Simulation summary

Q: What does PBEsol ΔSCF on r2SCAN+rVV10 geometries give for a surface Ta atom (bonded to 5 N, and to F of the adsorbate; 0.5 Å below the adsorbate-free surface's top heavy atom) beside reacted CH3F (split into CH3 (on Ta) and F (on Ta)) on uncovered, distorted (100) face of TaN in its cubic phase (coverage 0.65 per nm²) (remark: its lab check passed, but had no case like this; the thin slab distorts; the surface is metastable, as it has a lower form; the slab is probably too thin, so it may be 0.4 eV off; other products may be lower)?
A: The ΔBE(Ta 4f7/2) vs. the substrate peak is 0.30 eV.